Task: estimate the rev-vdW-DF2 result for CCHCHCHCC adsorbed on Cu(111).
Answer: shortest bond from adsorbate C to surface Cu 1.93 Å, longest C-C bond length within the adsorbate 1.42 Å and longest C-H bond length within the adsorbate 1.10 Å